YLaSi2 (space group Pmc21) by LDA (VWN) → DOS near E_F (about ±0.2 eV) 0.700 states/eV per atom
TaSb2N3 (space group P4/mmm) by DFT-PBEsol → DOS near E_F (about ±0.2 eV) 0.542 states/eV per atom
AlGaNAs (space group #156) by TM → DOS near E_F (about ±0.2 eV) 0.140 states/eV per atom
Ni₂PdRhGe₂ (space group #99) by WC → DOS near E_F (about ±0.2 eV) 0.398 states/eV per atom
WCu3 (space group Pm-3m) by DFT (r2SCAN) → DOS near E_F (about ±0.2 eV) 1.184 states/eV per atom, average v_F 2.297 10⁵ m/s, near-E_F spin polarization -48.60 %, maximum local spin moment 0.772 μB, unscreened plasma energy averaged over polarisation directions 4.289 eV
Ti₃O (space group #167) by WC → DOS near E_F (about ±0.2 eV) 0.580 states/eV per atom
AuZrGe₂ (space group #129), constrained to the ZrCuGe₂ lattice by DFT (r2SCAN) → DOS near E_F (about ±0.2 eV) 0.369 states/eV per atom
MgYAuCu (space group F-43m) by HSE03 → DOS near E_F (about ±0.2 eV) 0.607 states/eV per atom, average v_F 6.131 10⁵ m/s
SrAl (space group R-3m) by BEEF-vdW → DOS near E_F (about ±0.2 eV) 0.586 states/eV per atom, average v_F 3.152 10⁵ m/s
NbTaCS₂ (space group #12) by DFT (r2SCAN) → DOS near E_F (about ±0.2 eV) 0.272 states/eV per atom
orthorhombic CuTe, biaxially strained by +4.5% in the (001) plane, cell otherwise fixed by rVV10 (remark: doubtful) → DOS near E_F (about ±0.2 eV) 0.496 states/eV per atom
SnAgLi₂ (space group #225), constrained to the Rh₂AgSn lattice by DFT (r2SCAN) → DOS near E_F (about ±0.2 eV) 0.257 states/eV per atom, average v_F 11.51 10⁵ m/s, unscreened plasma energy averaged over polarisation directions 7.451 eV, ⟨ρλ⟩ (orientational average) 10.10 10⁻¹⁶ Ω m²